First-principles data

rhombohedral Mg3MoO6 (R3) / HSE06 hybrid DFT / IR intensity of the strongest mode (HSE06) 1600 km/mol per formula unit / HSE06 total integrated infrared absorption intensity per unit volume 96.78 km/mol per Å³ / HSE06 intensity of the strongest IR band as a share of the total IR intensity 16 % / highest zone-centre vibrational wavenumber from HSE06, excluding the LO shift 820 1/cm